TiNiRuGa (F-43m)
functional: r2SCAN meta-GGA
computed band gap: 0.00 eV

Fe1 Mn1 Si2 (Fm-3m, cubic)
functional: r2SCAN meta-GGA
computed band gap: 0.00 eV